r2SCAN+rVV10 gives the (010) surface of Si2BP [Cc] a surface energy of 1.92 J/m2.